Simulation summary

LiSbSeS (Pnma, #62)
functional: r²SCAN+rVV10
bulk elastic modulus: 31 GPa

Cd3ZnNb4O14 (C2), (101) surface
functional: DFT (PBEsol)
remark: may be polar
γ_surf: 0.99 J m⁻²

PdBe4Zn (Pmma, #51)
functional: DFT (r2SCAN)
ρ_calc: 5.87 g/cm3
energy relative to competing phases: 32 meV atom⁻¹
cohesive energy (E_coh): 3.75 eV/atom
total density of states (TDOS) at EF: 0.13 per eV per atom

(11-20)-oriented C14 zirconium dialuminide surface (P63/mmc, #194)
functional: DFT (r2SCAN)
work function φ: 4.28 eV

CsBa7Bi3Se3 (R3)
functional: hybrid DFT (HSE06)
theoretical band-gap energy: 1.52 eV

SnGeAs (R-3m, #166)
functional: r²SCAN+rVV10
bulk elastic modulus: 50 GPa

Na6TlTe2 (P3m1)
functional: r²SCAN+rVV10
ΔEf: -0.73 eV/atom

Ag8InAl6TcF32 (P-1, #2)
functional: hybrid DFT (HSE06)
theoretical band-gap energy: 2.08 eV